Simulation summary

Calculations on Si_{Sb} (site 1 of 2) in Ba₃OSb₂ [#55] (1 out of 16) with DFT-PBEsol (remark: doubtful) yield a net spin magnetic moment per cell of 0.481 Bohr magnetons and a largest atomic spin magnetic moment of 0.112 Bohr magnetons.

With DFT-PBEsol, we obtain for IrV₅ [#65] a Debye temperature Θ_D from the average sound velocity of 438.8 K.

Calculations on AlBi₄GaIn₄P₂ [#21] with DFT (r2SCAN) yield a crystal density of 6.331 g/cc, an average nearest-neighbour interatomic distance of 2.682 angstrom, a unit-cell edge length a of 6.314 angstrom, a b-axis length of 19.13 angstrom, a c-axis lattice parameter of 6.315 angstrom and a mean Ga–neighbor distance (4 nearest neighbors) of 2.735 angstrom.

With DFT-PBEsol, we obtain for Cr_{Fe} (site 2 of 2) in Fe₆GeMn [#187] (1 out of 18) (remark: doubtful) a ΔE_sub of 0.27 eV.

With DFT-PBEsol, we obtain for a neutral Mn-on-Ge antisite in Ba3MnGe2O8 [P-3m1] (28-atom cell, from the pure elements) a ΔE_f of 0.67 eV.

Calculations on P_{As} in Ag₂AsO₆V [#2] (1 out of 4) with hybrid DFT (HSE06) (remark: doubtful: it includes the strain energy of another functional's geometry) yield a ΔE_sub of -3.91 eV.

Calculations on the (110) surface of La₄Sr [#139] (d_slab = 7.8 Å) with optB88-vdW (remark: doubtful: it includes the strain energy of another functional's geometry) yield a surface energy σ of 0.88 J/m^2.

Calculations on the (112̄0) surface of AsCTi₂ [#166] (d_slab = 6.3 Å) with r2SCAN+SOC yield a work function of 4.20 eV.

Calculations on Au_{Rh} in Al₃Hf₂Rh [#166] (1 out of 4) with PET-OMat-S (machine-learned potential) yield a ΔE_sub of 0.80 eV.

With DFT-PBEsol, we obtain for P_{C} in CNi₆Zn₂ [#123] (1 out of 4) an electronic DOS in a window of about ±0.4 eV centered on the Fermi energy of 0.680 states/eV per atom.

Calculations on neutral Inᵢ in In₂Sb₂SeTe₅ [#8] (relative to the pure elements, supercell of 30 atoms) with DFT (r2SCAN) (remark: doubtful: it includes the strain energy of another functional's geometry) yield a ΔE_f of 0.80 eV.

With DFT (LDA), we obtain for a 2D sheet of InS₄Sb [#10] (2-layer-thick film) an ionization energy of 6.47 eV.

With r2SCAN+D3(BJ), we obtain for the (110) surface of AlCuRh₂ [#225] (d_slab = 6.3 Å) a surface energy σ of 2.55 J/m^2.

Calculations on In_{Ge} in Sr₂GeO₄ (strontium orthogermanate) [#14] (1 out of 4) with hybrid DFT (HSE06) yield a unit-cell edge length a of 5.905 angstrom, a b-axis length of 7.343 angstrom, a c-axis lattice parameter of 11.25 angstrom, an average bond length at the dopant site (4 nearest neighbors) of 2.036 angstrom and a volume change per atom of 3.958 %.

With PET-OMat-S (machine-learned potential), we obtain for GeHf₄Si₃Ti₂ [#38] a Hill shear modulus of 84.36 GPa, a Young's modulus (Voigt–Reuss–Hill average) of 211.5 GPa, a maximum zone-centre vibrational frequency of the computational cell of 416.9 cm⁻¹, a mixing enthalpy with respect to P4/mbm Hf₂TiSi₂ and P4/mbm Hf₂TiGe₂ of 1.181 meV per atom, a VRH Poisson's ratio of 0.254 and a polycrystalline longitudinal elastic wave velocity v_l of 5.273 km s⁻¹.

With r2SCAN+SOC, we obtain for the (101) surface of Al₃PtRu₂ [#123] (d_slab = 11.4 Å) (remark: doubtful: it includes the strain energy of another functional's geometry) a surface energy σ of 2.57 J/m^2.

With PBEsol+SOC, we obtain for N_{O} (2-fold site) in O₄SbTa [#52] (dopant: N, 6.25%) a net spin magnetic moment per cell of 1.004 Bohr magnetons, a largest atomic spin magnetic moment of 0.486 Bohr magnetons and a maximum absolute local orbital moment of 0.003 Bohr magnetons.

With hybrid DFT (HSE06), we obtain for Ba2IrRh3Ga10 [Cm] a computed band gap of 0.00 eV.

Calculations on Al₂LaRh [#63] with hybrid DFT (HSE06) (remark: doubtful: it includes the strain energy of another functional's geometry) yield an enthalpy of formation of -0.93 eV atom⁻¹.

With TASK, we obtain for Au₃Cu [#221] an electronic DOS in a window of about ±0.4 eV centered on the Fermi energy of 0.264 states/eV per atom.

Calculations on neutral V_{Nd} in NdPd₃S₄ [#223] (supercell of 32 atoms) with vdW-DF2 yield an electronic DOS in a window of about ±0.4 eV centered on the Fermi energy of 0.746 states/eV per atom, a spin polarization around the Fermi energy of 10.32 %, a net spin magnetic moment per cell of 2.865 Bohr magnetons and a largest atomic spin magnetic moment of 2.919 Bohr magnetons.

With DFT-PBEsol, we obtain for Ag3PtCu2Al10 [Amm2] an electronic DOS in a window of about ±0.4 eV centered on the Fermi energy of 0.368 states/eV per atom and a mixing enthalpy with respect to Cmmm Ag₂CuAl₅ and Cmmm Pt₂CuAl₅ of 8.363 meV per atom.

With HISS, we obtain for the (110) surface of Pt3Ni7 [Pmm2] (6.3 Å film) (remark: doubtful: the cells may be in different spin or electronic states, so their differences needn't come from the stated change) a work function of 4.64 eV.

With DFT (r2SCAN), we obtain for Pd4Pt5 [I4/mmm] a mean atomic volume of 15.1 Å3/atom.

Calculations on a neutral Cu-on-Pt antisite (next to 2 Cu and 10 Pt) in Pt8Cu [I4/mmm] (27-atom cell, Pt-rich) with r2SCAN+SOC (remark: doubtful: it includes the strain energy of another functional's geometry) yield a ΔE_f of 0.16 eV.

With r2SCAN+rVV10, we obtain for Se substituting for O in scheelite-type YVO4 [I41/a] (1 in 16) a computed width of the largest electronic gap close to E_F of 1.500 eV and a computed electronic gap between occupied and empty levels of 1.500 eV. Measurements on undoped YVO4 (I41/amd) find a band gap of 3.8 eV.

Calculations on Fe substituting for Ru in Sr2RuNbO6 [Fm-3m] (1 in 4) with optB88-vdW yield an electronic DOS in a window of about ±0.4 eV centered on the Fermi energy of 0.315 states/eV per atom, a spin polarization around the Fermi energy of -29.37 %, a net spin magnetic moment per cell of 7.604 Bohr magnetons and a largest atomic spin magnetic moment of 3.768 Bohr magnetons.

Calculations on La4PdPSe2 [P2/m] with HISS yield a Debye temperature Θ_D from the average sound velocity of 251.3 K.

Calculations on AgBiCa [#36] with DFT-PBEsol yield a mean atomic volume of 25.6 Å3/atom.

Calculations on the (112̄0) surface of Al₄InP₃Sb₂ [#160] (d_slab = 8.2 Å) with hybrid DFT (HSE06) yield an electron affinity χ of 3.98 eV.

Calculations on K_{Ba} (14-fold site) in Al₃Ba₃Ga₂ [#194] (1 out of 12) with DFT (r2SCAN) yield a ΔE_sub of 1.22 eV.

With PET-OMat-S (machine-learned potential), we obtain for Cd_{Fe} in alpha′-CoFe (1 out of 16) a ΔE_sub of 1.11 eV.